Task: estimate the DFT-PBEsol result for a (104) slab of intermetallic Ni5Pd2Cu (P4/mmm).
Answer: electron work function 5.2 eV

Task: estimate the DFT (r2SCAN) result for the (100) surface of Ru3GaGe2 (P4/mmm).
Answer: electron work function 4.7 eV

Q: What does DFT-PBEsol give for a (001) slab of chromium titanium nitride CrTi2N3 (Immm)?
A: The electron work function is 3.5 eV.

Task: estimate the r2SCAN+rVV10 result for a (100) slab of HfTiMnNiSi2 (P21/m).
Answer: electron work function 3.3 eV

Task: estimate the DFT (r2SCAN) result for the (20-1) surface of Ti6CN3 (P21/m).
Answer: electron work function 4.1 eV

Task: estimate the DFT (r2SCAN) result for a (032) slab of iron silicide Fe13Si2 (P-1).
Answer: electron work function 4.7 eV

Q: What does DFT (r2SCAN) give for a (310) slab of Co5SiB2 (I4/mcm)?
A: The electron work function is 4.8 eV.

Task: estimate the DFT (r2SCAN) result for the (211) surface of ScNi2 (Fd-3m) (no spin).
Answer: electron work function 3.9 eV

In experiments on MoSi2 (I4/mmm), the work function is 4.73 eV.
Q: What does DFT (r2SCAN) give for a (103) slab of alpha-molybdenum disilicide?
A: The electron work function is 4.6 eV.

Task: estimate the DFT (r2SCAN) result for a (01-13) slab of manganese aluminum silicide MnAl9Si2 (P-3m1).
Answer: electron work function 4.2 eV

Task: estimate the DFT (r2SCAN) result for the (100) surface of Mn4Rh2Cu2N (I4/mmm).
Answer: electron work function 4.3 eV

Task: estimate the DFT (r2SCAN) result for the (105) surface of Zr2SnO2 (I4/mmm).
Answer: electron work function 4.2 eV

Q: What does DFT (r2SCAN) give for the (100) surface of CrTe (F-43m)?
A: The electron work function is 5.0 eV.

Q: What does DFT (r2SCAN) give for a (114) slab of molybdenum monoboride (MoB) (I41/amd)?
A: The electron work function is 4.5 eV.

Task: estimate the DFT (r2SCAN) result for the (111) surface of TcMn2Fe (Pmmm).
Answer: electron work function 4.6 eV

Q: What does DFT-PBEsol give for a (321) slab of A15 triniobium aluminide?
A: The electron work function is 3.9 eV.